| formula | space group | system | measured | functional | remark | result |
|---|---|---|---|---|---|---|
| BiSb3S3Te3 | - | Ge substituting for Bi in a sheet, 1 in 4 | - | r²SCAN | doubtful: a missing or small moment may come from starting with too little spin, or none | work function 5.40 eV |
| HfCo2Ga | #194 | point defect V_Co^×, 32-atom cell | - | r²SCAN | - | spin polarisation near the Fermi level -17.68 %; largest spin moment on one atom 1.254 μB |
| monoclinic ZrO2 | - | point defect Ru_Zr, 25% Ru | - | HSE06 | - | lattice constant a 5.115 Å; lattice constant b 5.075 Å; lattice constant c 5.339 Å; mean distance from the doped site to its 7 nearest neighbours 2.150 Å; change in volume per atom -2.171 % |
| CaAgGe2(010) slab | #11 | 8.5 Å film | - | r²SCAN | - | mean distance to the nearest neighbour 2.669 Å; distance between the film's outermost nuclei 6.717 Å; shortest distance between two atoms 2.438 Å |
| N2S3Cl2 | #4 | - | - | HSE03 | - | calculated band gap 2.54 eV |
| Ti4SnC2P | #187 | - | - | PET-OMat-S (machine-learned potential) | - | elastic constant C44 133.1 GPa; Poisson's ratio (Hill average) 0.207; longitudinal speed of sound in a polycrystal 7.382 km/s; transverse speed of sound in a polycrystal 4.487 km/s; elastic Debye temperature 614.9 K |
| Ti2NbZn(100) slab | #139 | 7.9 Å film | - | HSE06 | - | calculated band gap 0.00 eV |
| MgCd2HgTe4 | P3m1 | (11-20) surface, 6.9 Å film | - | GGA-PBEsol | - | calculated band gap 1.73 eV |
| Ni3Ge(100) slab | #139 | 5.4 Å film | - | SCAN+rVV10 | doubtful: it includes the strain energy of another functional's geometry | surface energy 2.36 J/m² |
| AgGaP2Se6 | P-31c | Sn substituting for Ga, 1 in 4 | undoped AgGaP2Se6 (α, orthorhombic, Pbca): band gap = 2.6 eV | r²SCAN+rVV10 | - | calculated widest gap near the Fermi level 0.298 eV; calculated gap between filled and empty levels 0.000 eV |
| Fe5Co2Ni | #6 | point defect V_Co^× (8-fold site), 32-atom cell, from the pure elements | - | HSE06 | doubtful: it includes the strain energy of another functional's geometry | defect formation energy 2.37 eV |
| LaCuIn | #189 | - | - | MACE-MPA-0 (machine-learned potential) | - | shear modulus (Hill average) 26.96 GPa; Young's modulus (Hill average) 69.43 GPa; elastic constant C11 90.10 GPa; elastic constant C12 28.94 GPa; elastic constant C13 46.91 GPa; elastic constant C33 65.56 GPa |
| YCo3O6 | C2/m | Cd substituting for Co (site 1 of 2), 1 in 9 | - | HSE06 | - | calculated widest gap near the Fermi level 2.887 eV; calculated gap between filled and empty levels 0.521 eV; net spin moment of the cell 1 μB; largest spin moment on one atom 0.191 μB |
| CrPd5P | #123 | - | - | HISS | - | density of states within about 0.4 eV of the Fermi level 0.231 states/eV per atom; spin polarisation near the Fermi level 30.12 %; largest spin moment on one atom 3.636 μB |
| SrMg4Ga2(100) slab | #65 | 4.5 Å film | - | HISS | - | work function 3.03 eV |
| BaAgI3(001) slab | #12 | 20.3 Å film | - | optB88-vdW | - | calculated smallest direct gap 2.638 eV |
| Cd3Zn2SeS4 | Cm | - | - | GGA-PBEsol | - | mean electron mass 0.11 electron masses |
| MgMn2F6(10-11) slab | #148 | 9.2 Å film | - | PET-OMat-S (machine-learned potential) | - | surface energy 0.38 J/m² |
| HfTiMoNi | #99 | - | - | r²SCAN | - | volume 15.8 Å³ per atom |
| Mg3Y2Cu | P63/mmc | - | - | GGA-PBEsol | - | volume 22.6 Å³ per atom |
| NiTi(100) slab | #62 | 10.2 Å film | - | OFR2 | - | density of states within about 0.2 eV of the Fermi level 1.003 states/eV per atom |
| TaNb2Ru5(100) slab | #55 | 5.4 Å film | - | LDA | doubtful: it includes the strain energy of another functional's geometry | surface energy 3.30 J/m² |
| Cs4ZnAs2(11-20) slab | #166 | 6.2 Å film | - | HSE06 | - | calculated smallest direct gap 0.941 eV |
| ZrMn6AlIn3Sn2 | P-6m2 | - | - | PET-OMat-S (machine-learned potential) | - | volume 17.1 Å³ per atom |
| Ti6Al2C | #225 | - | - | GGA-PBEsol | - | net moment 0.22 μB per atom |
| SrNi2Ge2 | #69 | - | - | GGA-PBEsol | doubtful: it relaxed to a cell whose proportions differ from the given one's by over 8% | density of states within about 0.4 eV of the Fermi level 0.650 states/eV per atom |
| Nb2AlSb3 | P-4m2 | Bi substituting for Sb (8-fold site), 1 in 24 | - | SG4 | - | density of states within about 0.4 eV of the Fermi level 0.283 states/eV per atom |
| CaHgO2 | #194 | - | - | HISS | - | calculated band gap 4.30 eV |
| Si4CSnGe2 | #8 | - | - | r²SCAN | - | volume 19.5 Å³ per atom |
| Fe(0001) slab | #166 | 3.9 Å film | - | BEEF-vdW | - | density of states within about 0.2 eV of the Fermi level 2.197 states/eV per atom |
| Ta2NbWSi8 | #10 | point defect Nb_Ta^× (site 2 of 2), 24-atom cell, from the pure elements | - | MACE-MPA-0 (machine-learned potential) | - | defect formation energy -0.26 eV |
| Y2Pt | #62 | point defect Au_Pt, 1 in 8 | - | r²SCAN | - | lattice constant a 7.150 Å; lattice constant b 4.813 Å; lattice constant c 8.830 Å; mean distance from the doped site to its 7 nearest neighbours 3.013 Å; change in volume per atom 0.585 % |